First-principles data

wurtzite gallium nitride, V_Ga–S_N center, charge -2, Cs symmetry by DFT-r2SCAN -> interatomic distance d_S–Ga from the defect S, averaged over 3 adjacent Ga atoms 2.245 angstrom, total spin moment m_spin 0 μB